Simulation summary

At the r²SCAN level, a Ti atom occupying a Sr lattice site in orthorhombic SrSnO3 (strontium stannate) (#74) (on 1 of 8 sublattice sites) shows a substitution energy E_sub of 3.25 eV. According to HSE06+D3(BJ), As substituting for Te (site 1 of 4) in HfZr2Se2Te4 (P1) (1 in 16) (remark: doubtful: it includes the strain energy of another functional's geometry) has a substitution energy E_sub of 0.90 eV. At the PBEsol level, a Bi atom occupying a Co lattice site in cubic CoMn2Ge (#216) (on 1 of 8 sublattice sites) (remark: doubtful) shows a substitution energy E_sub of 5.58 eV. At the HSE06 level, a Ti atom occupying a vanadium lattice site in trigonal VHf2N3 (#164) (on 1 of 4 sublattice sites) (remark: doubtful) shows a substitution energy E_sub of -1.96 eV. According to optPBE-vdW, a Re atom occupying a Pd lattice site (site 2 of 2) in TiAl3-type InPd3 (#139) (on 1 of 24 sublattice sites) (remark: doubtful: it includes the strain energy of another functional's geometry) has a substitution energy E_sub of 2.57 eV. According to HSE06, a Sn atom occupying an As lattice site in tetragonal Sr4As2Te (#141) (on 1 of 8 sublattice sites) (remark: doubtful: it includes the strain energy of another functional's geometry) has a substitution energy E_sub of 2.85 eV. According to PBEsol, a Li atom occupying an Al lattice site (site 1 of 2) in D022 tantalum trialuminide (on 1 of 27 sublattice sites) has a substitution energy E_sub of 0.71 eV. According to HSE06, a Cu atom occupying a Ga lattice site in tetragonal ordered LaIn0.5Ga0.5 (#123) (on 1 of 8 sublattice sites) has a substitution energy E_sub of 0.98 eV. At the r²SCAN level, a Bi atom occupying a Pb lattice site (site 1 of 2) in monoclinic ordered Sr0.5Ca0.5PbTe2 (#10) (on 1 of 8 sublattice sites) shows a substitution energy E_sub of 1.71 eV. At the N12 level, a Ge atom occupying a Pd lattice site in B20 AlPd (on 1 of 16 sublattice sites) (remark: doubtful) shows a substitution energy E_sub of 2.07 eV. At the r²SCAN level, Cl substituting for S in CdIn2S2Se2 (C2) (1 in 10) shows a substitution energy E_sub of 0.64 eV. According to r²SCAN, a Li atom occupying a Zn lattice site in hexagonal ZnLaSi (#194) (on 1 of 12 sublattice sites) has a substitution energy E_sub of 0.63 eV.